Calculated properties

| Compound | Method | Remark | Static dielectric constant |
|---|---|---|---|
| amorphous Se-Sb-As-Ge (24 at.% Sb, 21 at.% As and 16 at.% Ge, balance Se) | DFT-r2SCAN | a learned potential made the glass | 18.950 |